Simulation summary

| Crystal | Space group | Method | Result |
|---|---|---|---|
| BaMn2P2 | I4/mmm | r2SCAN+rVV10 | density 4.91 g/cm^3; cohesion energy 4.31 eV atom⁻¹ |
| F5HgRb3 | P63/mcm | r2SCAN+rVV10 | density 5.38 g/cm^3; energy relative to the most stable decomposition products 53 meV per atom; cohesion energy 3.34 eV atom⁻¹ |